First-principles data

When a free-standing (110) film of 8 cation layers cut from polar orthorhombic (Pca21) Hf0.5Zr0.5O2 (polar axis c, Hf and Zr in alternate planes, with 4 H2O taken up on each face per 37 Å² cell) is calculated with PBEsol on r²SCAN+rVV10 geometries (remark: not checked against measurements), the total energy referenced to the bulk monoclinic (P21/c) crystal and isolated H2O molecules at T = 0 K is -154.0 meV per cation and the E_rel of the parent crystal (reference: bulk monoclinic P21/c) is 55.8 meV per cation.
We ran one-shot HSE06 on r²SCAN+rVV10 orbitals and geometries on a free-standing (010) film of 2 cation layers cut from polar orthorhombic (Pca21) ZrO2 (polar axis c, with 2 H2O taken up on each face per 27 Å² cell) (remark: not checked against measurements) and found that its total energy referenced to the bulk monoclinic (P21/c) crystal and isolated H2O molecules at T = 0 K is 45.8 meV per cation and its E_rel of the parent crystal (reference: bulk monoclinic P21/c) is 62.4 meV per cation.
When a free-standing (111) film of 5 cation layers cut from monoclinic (P21/c) HfO2 (with 4 H2O taken up on each face per 49 Å² cell) is calculated with r²SCAN on r²SCAN+rVV10 geometries (remark: not checked against measurements), the total energy referenced to the bulk monoclinic (P21/c) crystal and isolated H2O molecules at T = 0 K is -57.9 meV per cation.